{"compound": "K₂RbTlCd₂Si₂S₈", "space_group": "No. 16", "method": "PBEsol", "electron effective mass m* [m₀]": 0.48}
{"compound": "CaLa₆Te₈", "space_group": "No. 139", "system": "neutral missing Te atom (v(Te)) (5-fold site), periodic cell with 30 atoms", "method": "LDA", "electronic density of states near the Fermi level (within about 0.4 eV) [states/eV per atom]": 0.481}